V2Se3S, sheet
functional: PW91
electronic density of states near the Fermi level (within about 0.2 eV): 0.654 states/eV per atom
spin polarisation in the vicinity of the Fermi level: -16.57 %
largest on-site spin moment: 0.564 μ_B

HfSe2, two-dimensional structure
functional: DFT (PBE)
average distance from each atom to its closest neighbor: 2.688 Å
thickness t measured between outermost atomic centres: 3.152 Å
lattice parameter a: 3.772 Å
⟨d⟩ from the Se site to its 3 NNs: 2.688 Å

Cu2GaScO4 in P-3m1, on the lattice of Cu2GaAlO4
functional: DFT (PBEsol)
average distance from each atom to its closest neighbor: 1.836 Å
⟨d⟩ from the Sc site to its 6 NNs: 2.013 Å

PtTe2, sheet
functional: PET-OMat-S (machine-learned potential)
average in-plane Young's modulus of the sheet: 52.93 N/m

TaNbC2 in P-6
functional: DFT (PBE)
electronic density of states near the Fermi level (within about 0.4 eV): 0.511 states/eV per atom

InBiLa2O6 in P-6m2
functional: MACE-MPA-0 (machine-learned potential)
frequency of the lowest Γ-point optical mode (negative values denote imaginary frequencies): -36.40 1/cm

ReW3S8 in Pmm2
functional: DFT-LDA
electronic density of states near the Fermi level (within about 0.4 eV): 0.225 states/eV per atom

TiHfO2 in R-3m
functional: DFT (PBEsol)
electronic density of states near the Fermi level (within about 0.2 eV): 0.621 states/eV per atom
mean Fermi speed: 4.074 10⁵ m/s

Hf2CAs in R-3m
functional: DFT (PBE)
electronic density of states near the Fermi level (within about 0.2 eV): 0.364 states/eV per atom
mean Fermi speed: 5.980 10⁵ m/s

Sn3CuO4 in P4/mmm, in the unit cell of CdSn3O4
functional: DFT (PBEsol)
electronic density of states near the Fermi level (within about 0.2 eV): 0.524 states/eV per atom
largest on-site spin moment: 0.001 μ_B

NbTaK2O6 in Pmm2
functional: r2SCAN meta-GGA
lattice parameter a: 3.988 Å
b: 7.977 Å
lattice parameter c: 4.039 Å
crystal density: 5.791 g/cm³
average distance from each atom to its closest neighbor: 2.114 Å

Co2CaB2 in Fddd
functional: DFT (PBE)
lattice parameter a: 5.590 Å
b: 8.698 Å
lattice parameter c: 10.00 Å

Mg3ZnO4 in Pm-3m
functional: r2SCAN meta-GGA
remark: without LO-TO splitting
highest optical phonon frequency at Γ: 532 1/cm

PtSeTe in P3m1, +1% uniaxial strain parallel to [1-100]
functional: r2SCAN+D3(BJ)
electronic density of states near the Fermi level (within about 0.2 eV): 0.287 states/eV per atom
mean Fermi speed: 5.071 10⁵ m/s
strain energy Es: 0.853 meV/atom
uniaxial tensile stress (negative in compression): 1.226 GPa

CaLiCsF4 in P4/mmm
functional: r2SCAN meta-GGA
calculated band-gap energy: 5.13 eV

V2O5 in Pmm2, on the lattice of Ta2O5
functional: DFT (PBEsol)
remark: doubtful: a control may not isolate what it is meant to, or may not be quite as described
electronic density of states near the Fermi level (within about 0.4 eV): 0.239 states/eV per atom